Simulation summary

| compound | space group | case | functional | remark | phonon-limited resistivity at 300 K [μΩ cm] |
|---|---|---|---|---|---|
| CNVW | Amm2 | - | DFT-PBEsol | - | 17.0 |
| IrNiGeSi | Pmn21 | - | DFT-PBEsol | - | 48.4 |
| ordered W0.5Mo0.5Ru2Rh | Amm2 | - | DFT-PBEsol | - | 12.6 |
| Zr3C2N | I4/mmm | - | DFT-r2SCAN | - | 15.6 |
| CaScSb | P4/nmm | - | DFT-PBEsol | doubtful | 82.8 |
| C2Nb4PSi | P-6m2 | - | DFT-PBEsol | - | 22.0 |
| Al4Ni | R-3m | - | DFT-r2SCAN | - | 5.6 |
| AsIn3P2 | P-3m1 | +1% strain applied along the [0001] axis | DFT-r2SCAN | - | 48.7 |